Crystal, Symmetry, Functional, Result
CrTi3V8O28, R-3, DFT-r2SCAN, formation energy per atom -2.65 eV atom⁻¹
(170) DyCoCd surface, Cmcm, DFT-r2SCAN, E_surf 1.18 J m⁻²
SrCaLaBiO6, Pc, DFT-HSE06, calculated direct gap E_g^dir 4.13 eV; calculated band gap including spin-orbit coupling 3.94 eV
(100) Tl2PbZrS4 surface, C2/c, DFT-r2SCAN, IP 4.47 eV
Y2C2S, C2/c, DFT-r2SCAN, total magnetic moment per atom 0.00 μ_B/atom
(103) BaAgSF surface, P4/nmm, DFT-r2SCAN, E_surf 0.62 J m⁻²
NiRh8, I4/mmm, DFT-r2SCAN, formation energy per atom 0.03 eV atom⁻¹
La3Au3Bi4, I-43d, G₀W₀@r2SCAN (with r2SCAN's spin-orbit coupling added), calculated lowest direct energy gap at the G0W0 level including spin–orbit interaction 0.54 eV; calculated G0W0+SOC direct–fundamental gap difference 0.08 eV